Simulation summary

ZnCr2O4 (Fd-3m)
functional: Boltzmann equation in r2SCAN+U
remark: without scattering by spins
κ_lat anisotropy ratio (max/min) at 300 K from BTE calculations using r2SCAN with a Hubbard U correction: 1.00
r2SCAN+U BTE phonon thermal conductivity κ_ph in the direction of poorest heat conduction at 300 K: 46.54 W m⁻¹ K⁻¹
κ_l,avg at T = 300 K from r²SCAN+U: 46.5 W m⁻¹ K⁻¹

MgV5O10 (P1)
functional: Boltzmann equation in r2SCAN+U
remark: without scattering by spins
κ_lat anisotropy ratio (max/min) at 300 K from BTE calculations using r2SCAN with a Hubbard U correction: 1.69
r2SCAN+U BTE phonon thermal conductivity κ_ph in the direction of poorest heat conduction at 300 K: 2.44 W m⁻¹ K⁻¹
κ_l,avg at T = 300 K from r²SCAN+U: 3.49 W m⁻¹ K⁻¹

Bi2NiTcO6 (C2/c)
functional: Boltzmann equation in r2SCAN+U
remark: without scattering by spins
κ_lat anisotropy ratio (max/min) at 300 K from BTE calculations using r2SCAN with a Hubbard U correction: 1.21
r2SCAN+U BTE phonon thermal conductivity κ_ph in the direction of poorest heat conduction at 300 K: 2.00 W m⁻¹ K⁻¹
κ_l,avg at T = 300 K from r²SCAN+U: 2.25 W m⁻¹ K⁻¹

Sr2NiMoO6 (I4/m)
functional: Boltzmann equation in r2SCAN+U
remark: without scattering by spins
κ_lat anisotropy ratio (max/min) at 300 K from BTE calculations using r2SCAN with a Hubbard U correction: 1.22
r2SCAN+U BTE phonon thermal conductivity κ_ph in the direction of poorest heat conduction at 300 K: 2.48 W m⁻¹ K⁻¹
directionally averaged κ_L at 300 K (BTE, r2SCAN+U): 2.66 W m⁻¹ K⁻¹
r2SCAN+U direction-averaged lattice thermal conductivity κ_L for 20 nm grains at 300 K: 2.03 W m⁻¹ K⁻¹

double perovskite La2NiTiO6
functional: Boltzmann equation in r2SCAN+U
remark: without scattering by spins
κ_lat anisotropy ratio (max/min) at 300 K from BTE calculations using r2SCAN with a Hubbard U correction: 1.20
lowest directional κ_L at 300 K (r²SCAN+U): 3.75 W m⁻¹ K⁻¹
directionally averaged κ_L at 300 K (BTE, r2SCAN+U): 4.21 W m⁻¹ K⁻¹

Cu3VO6 (Cmc2_1)
functional: Boltzmann equation in r2SCAN+U
remark: without scattering by spins
κ_lat anisotropy ratio (max/min) at 300 K from BTE calculations using r2SCAN with a Hubbard U correction: 3.19
r2SCAN+U BTE phonon thermal conductivity κ_ph in the direction of poorest heat conduction at 300 K: 0.69 W m⁻¹ K⁻¹
κ_l,avg at T = 300 K from r²SCAN+U: 1.47 W m⁻¹ K⁻¹

MnVO4 (Imma)
functional: Boltzmann equation in r2SCAN+U
remark: without scattering by spins
κ_lat anisotropy ratio (max/min) at 300 K from BTE calculations using r2SCAN with a Hubbard U correction: 3.97
r2SCAN+U BTE phonon thermal conductivity κ_ph in the direction of poorest heat conduction at 300 K: 4.55 W m⁻¹ K⁻¹
κ_l,avg at T = 300 K from r²SCAN+U: 12.3 W m⁻¹ K⁻¹

Ba2Fe2O5 (P4/mmm)
functional: Boltzmann equation in r2SCAN+U
remark: without scattering by spins
κ_lat anisotropy ratio (max/min) at 300 K from BTE calculations using r2SCAN with a Hubbard U correction: 1.46
r2SCAN+U BTE phonon thermal conductivity κ_ph in the direction of poorest heat conduction at 300 K: 3.88 W m⁻¹ K⁻¹
κ_l,avg at T = 300 K from r²SCAN+U: 5.07 W m⁻¹ K⁻¹

orthorhombic SrCuO2
functional: Boltzmann equation in r2SCAN+U
remark: without scattering by spins
κ_lat anisotropy ratio (max/min) at 300 K from BTE calculations using r2SCAN with a Hubbard U correction: 2.15
r2SCAN+U BTE phonon thermal conductivity κ_ph in the direction of poorest heat conduction at 300 K: 5.24 W m⁻¹ K⁻¹
κ_l,avg at T = 300 K from r²SCAN+U: 7.62 W m⁻¹ K⁻¹

Ni15Ti4O24 (P-3m1)
functional: Boltzmann equation in r2SCAN+U
remark: without scattering by spins
κ_lat anisotropy ratio (max/min) at 300 K from BTE calculations using r2SCAN with a Hubbard U correction: 1.08
r2SCAN+U BTE phonon thermal conductivity κ_ph in the direction of poorest heat conduction at 300 K: 14.69 W m⁻¹ K⁻¹
κ_l,avg at T = 300 K from r²SCAN+U: 15.4 W m⁻¹ K⁻¹

inverse trirutile Cr2WO6 (P42/mnm)
functional: Boltzmann equation in r2SCAN+U
remark: without scattering by spins
κ_lat anisotropy ratio (max/min) at 300 K from BTE calculations using r2SCAN with a Hubbard U correction: 1.09
r2SCAN+U BTE phonon thermal conductivity κ_ph in the direction of poorest heat conduction at 300 K: 25.87 W m⁻¹ K⁻¹
κ_l,avg at T = 300 K from r²SCAN+U: 26.6 W m⁻¹ K⁻¹

BiMg2MnO6 (P1)
functional: Boltzmann equation in r2SCAN+U
remark: without scattering by spins
κ_lat anisotropy ratio (max/min) at 300 K from BTE calculations using r2SCAN with a Hubbard U correction: 1.35
r2SCAN+U BTE phonon thermal conductivity κ_ph in the direction of poorest heat conduction at 300 K: 6.39 W m⁻¹ K⁻¹
κ_l,avg at T = 300 K from r²SCAN+U: 7.74 W m⁻¹ K⁻¹

PbCr2TeO8 (Cmmm)
functional: Boltzmann equation in r2SCAN+U
remark: without scattering by spins
κ_lat anisotropy ratio (max/min) at 300 K from BTE calculations using r2SCAN with a Hubbard U correction: 1.46
r2SCAN+U BTE phonon thermal conductivity κ_ph in the direction of poorest heat conduction at 300 K: 17.50 W m⁻¹ K⁻¹
κ_l,avg at T = 300 K from r²SCAN+U: 21.4 W m⁻¹ K⁻¹

La3Mo2O10 (P1)
functional: Boltzmann equation in r2SCAN+U
remark: without scattering by spins
κ_lat anisotropy ratio (max/min) at 300 K from BTE calculations using r2SCAN with a Hubbard U correction: 1.30
r2SCAN+U BTE phonon thermal conductivity κ_ph in the direction of poorest heat conduction at 300 K: 2.04 W m⁻¹ K⁻¹
directionally averaged κ_L at 300 K (BTE, r2SCAN+U): 2.28 W m⁻¹ K⁻¹
r2SCAN+U direction-averaged lattice thermal conductivity κ_L for 50 nm grains at 300 K: 1.7 W m⁻¹ K⁻¹

Mg6ZnMnO8 (P4/mmm)
functional: Boltzmann equation in r2SCAN+U
remark: without scattering by spins
κ_lat anisotropy ratio (max/min) at 300 K from BTE calculations using r2SCAN with a Hubbard U correction: 1.02
r2SCAN+U BTE phonon thermal conductivity κ_ph in the direction of poorest heat conduction at 300 K: 20.82 W m⁻¹ K⁻¹
directionally averaged κ_L at 300 K (BTE, r2SCAN+U): 20.98 W m⁻¹ K⁻¹
r2SCAN+U direction-averaged lattice thermal conductivity κ_L for 20 nm grains at 300 K: 6.02 W m⁻¹ K⁻¹

ZnNi4O5 (C2/m)
functional: Boltzmann equation in r2SCAN+U
remark: without scattering by spins
κ_lat anisotropy ratio (max/min) at 300 K from BTE calculations using r2SCAN with a Hubbard U correction: 1.50
lowest directional κ_L at 300 K (r²SCAN+U): 15.2 W m⁻¹ K⁻¹
directionally averaged κ_L at 300 K (BTE, r2SCAN+U): 19.30 W m⁻¹ K⁻¹